{"compound": "ZnCdO2", "space_group": "P4/mmm", "method": "rev-vdW-DF2+U", "density of states within about 0.2 eV of the Fermi level [states/eV per atom]": 0.113}
{"compound": "AgIn", "space_group": "C2/m", "method": "PBEsol", "density of states within about 0.2 eV of the Fermi level [states/eV per atom]": 0.316, "mean Fermi velocity [10⁵ m/s]": 12.12}
{"compound": "Hf2Zr2TiN5", "space_group": "R-3m", "method": "WC", "density of states within about 0.2 eV of the Fermi level [states/eV per atom]": 0.364}
{"compound": "Hf2VSe6", "system": "2D form, biaxial in-plane strain ε = -1.2%", "method": "PBEsol", "density of states within about 0.2 eV of the Fermi level [states/eV per atom]": 0.489, "spin polarisation near the Fermi level [%]": 72.93, "largest spin moment on one atom [μB]": 1.069, "energy relative to the unstrained cell [meV/atom]": 2.764, "mean in-plane stress, positive in tension [N/m]": -1.000}
{"compound": "TiMo3N2", "space_group": "Imm2", "system": "biaxially strained by -1% in the (001) plane", "method": "LDA", "density of states within about 0.2 eV of the Fermi level [states/eV per atom]": 0.357, "energy relative to the unstrained cell [meV/atom]": 4.925, "mean in-plane stress, positive in tension [GPa]": -6.941}
{"compound": "NbSb2", "space_group": "C2/m", "method": "PBE", "remark": "doubtful", "density of states within about 0.2 eV of the Fermi level [states/eV per atom]": 0.160}
{"compound": "RuCoNiGe6", "space_group": "P3m1", "system": "+3.6% shear strain between [1-100] and [0001]", "method": "PBE", "density of states within about 0.2 eV of the Fermi level [states/eV per atom]": 0.445}
{"compound": "AgIn4", "space_group": "C2/m", "method": "PBEsol", "density of states within about 0.2 eV of the Fermi level [states/eV per atom]": 0.395}
{"compound": "NaCl-type ScP", "system": "at 12 GPa", "method": "PBE", "density of states within about 0.2 eV of the Fermi level [states/eV per atom]": 0.129}
{"compound": "Cu3Au-type MnPd3", "method": "PBE", "density of states within about 0.2 eV of the Fermi level [states/eV per atom]": 0.952, "mean Fermi velocity [10⁵ m/s]": 3.427, "spin polarisation near the Fermi level [%]": -14.67, "shear modulus (Hill average) [GPa]": 57.61, "Young's modulus (Hill average) [GPa]": 153.3, "elastic constant C11 [GPa]": 194.8}
{"compound": "SiGe", "space_group": "I-4m2", "method": "PBE", "density of states within about 0.2 eV of the Fermi level [states/eV per atom]": 0.362, "mean Fermi velocity [10⁵ m/s]": 13.19}
{"compound": "ZrRuPtSi2", "space_group": "I-4m2", "method": "PBE", "density of states within about 0.2 eV of the Fermi level [states/eV per atom]": 0.385, "Drude plasma energy (mean over directions) [eV]": 4.821, "Drude plasma energy (in the basal plane) [eV]": 4.234, "Drude plasma energy (along c) [eV]": 5.819, "resistivity times mean free path, ρλ (mean over directions) [10⁻¹⁶ Ω m²]": 13.18, "resistivity times mean free path, ρλ (in the basal plane) [10⁻¹⁶ Ω m²]": 16.26}